We ran DFT-LDA on LuTiGe in #129 and found that its energy of formation is -0.7 eV per atom.
We ran AM05 on Li₅Zn₄ in #164 (remark: doubtful: it includes the strain energy of another functional's geometry) and found that its energy of formation is -0.1 eV per atom.
When ZnCd3O2S2 in C2 is calculated with r2SCAN+D3(BJ), the energy of formation is -1.1 eV per atom.
We ran r2SCAN meta-GGA on LaRuBN in #129 and found that its energy of formation is -1.0 eV per atom.
When Zr3In2Zn in P4/mmm is calculated with r2SCAN meta-GGA, the energy of formation is -0.4 eV per atom.
When LiNb₃O₈ in #15 is calculated with TM (remark: doubtful: it includes the strain energy of another functional's geometry), the energy of formation is -2.7 eV per atom.
When V₃TiC₂Ge₂ in #156 is calculated with rev-vdW-DF2 (remark: doubtful: it includes the strain energy of another functional's geometry), the energy of formation is -0.6 eV per atom.
When InGa4N4Sb in R3m is calculated with vdW-DF3-opt2 (remark: doubtful: it includes the strain energy of another functional's geometry), the energy of formation is -0.4 eV per atom.